Calculated properties

Crystal & Space group & System & Functional & Remark & Isotropic ⁹¹Zr hyperfine coupling a [MHz] \\
\hline
m-zirconium(IV) oxide & - & $\mathrm{Se_{O}}$, charge +3, spin 1/2, on the O site with 3 Zr at a mean 2.09 Å, about C1 symmetry, nucleus: Zr with 7 O at 2.03 to 2.30 Å and 1 Se at 3.54 Å, 3.54 Å from the atom with the most spin & DD-PBE0 on HSE06 geometries & this charge is never the stable one; the isotropic part is numerically unsure by about 3 MHz; the isotropic part lacks core polarization & -4.60 \\
hafnium zirconate & Pc, No. 7 & $\mathrm{Y_{Hf}}$–$\mathrm{H_{i}}$, polar orthorhombic phase, Hf and Zr in alternate (001) planes, charge +1, spin 1/2, about C1 symmetry, nucleus: Zr with 7 O at 2.09 to 2.27 Å, 2.11 Å from the atom with the most spin & PBEsol on HSE06 geometries & the isotropic part is numerically unsure by about 3 MHz; the isotropic part lacks core polarization & 8.08 \\